Formula & System & Method & Remark & 250 °C desorption rate constant of the gaseous product, as log10(k/s⁻¹) \\
\hline
a-SiO₂ slab with 4.1 surface OH per nm² & reaction Ru(tmm)(CO)3 → Ru(tmm)(CO)2* + CO (Ru(tmm)(CO)3 = tricarbonyl(trimethylenemethane)ruthenium) at a full inhibitor layer of 1,3-dimethylimidazol-2-ylidene (bound by IMe + H* → C5H9N2*; 0.7 per nm²), A = 1.45 nm², P = 10 Pa & transition-state theory on optB88-vdW//r2SCAN+rVV10 & not checked against measurements; one patch of a glass that a learned potential made; the slab has a lower form; with estimated vibrations & 12.5 \\